Simulation summary

[DFT-PBEsol] In3Ga2Sb5 [Cm], neutral Sb vacancy (next to 1 Ga and 3 In), 30-atom cell: computed gap between filled and empty levels = 0.000 eV
[DFT-PBEsol] SnTi3O [Cmcm]: density of states within about 0.4 eV of the Fermi level = 0.786 states/eV per atom
[DFT-r2SCAN] Y5Ge6 [Cmmm], Sn incorporated on the Ge sublattice (9-fold site), 1 in 18: density of states within about 0.4 eV of the Fermi level = 0.417 states/eV per atom
[HSE06@PBE] Al4N3P [Pm]: computed widest gap near the Fermi level = 1.445 eV, computed gap between filled and empty levels = 1.445 eV
[MACE-MPA-0 (machine-learned potential)] In2PdLa3Mg3 [P-62m]: volume = 27.4 Å³/atom
[DFT-r2SCAN] Zr2VSi2 [P4/mbm], (100) surface, 6.6 Å film: net moment = 0.62 μB/atom
[DFT-PBEsol] AuIn2 [Fm-3m], Gd substituting for In, 1 in 16: spin polarisation near the Fermi level = -26.17 %, net spin moment of the cell = 7.29 μB, largest spin moment on one atom = 7.008 μB
[PBEsol+DMFT] Ir2Fe [P-3m1]: largest lasting moment of a d shell in the paramagnet = 1.775 μB, largest instantaneous moment of a d shell = 2.399 μB, mass enhancement of the quasiparticles = 2.800